Simulation summary

Within r2SCAN+rVV10, silicon-doped tetragonal-phase ZrO2 (P42/nmc), doping level 6.25% of cation sites (epitaxial constraint: polar phase (001), biaxial strain -3%, orientation of lowest energy for this phase, 1 SQS, Zr30Si2O64) (remark: the tetragonal cell is distorted, and is tetragonal only on average) is found to have a Si effective coordination number of 4.0, an average bond length l_av of Si of 1.661 Å, a Zr effective coordination number of 6.4, an average bond length l_av of Zr of 2.127 Å, an O effective coordination number of 3.0 and an average bond length l_av of O of 2.069 Å.